Simulation summary

Task: estimate the DFT (PBEsol) result for a neutral Ir vacancy (12-fold site) in CrIr2 (P-62m) (27-atom cell).
Answer: density of electronic states g(E) within roughly 0.4 eV on either side of the Fermi level 0.998 states/eV per atom

Task: estimate the DFT (r2SCAN) result for a phosphorus-for-tellurium substitution (site 3 of 7) in Cd7ZnSeTe7 (Cm) (1/21 substitution).
Answer: substitution energy E_sub 1.67 eV

Task: estimate the DFT (PBEsol) result for SmTl9Te6 (I4/m).
Answer: density of electronic states g(E) within roughly 0.4 eV on either side of the Fermi level 0.750 states/eV per atom, spin polarization near EF 64.90 % and highest spin moment of any atom 5.383 μ_B

Task: estimate the DFT (PBEsol) result for a neutral lanthanum antisite on the platinum site in La3Pt2Si4 (C2/m) (calculated in a cell of 27 atoms).
Answer: density of electronic states g(E) within roughly 0.4 eV on either side of the Fermi level 0.570 states/eV per atom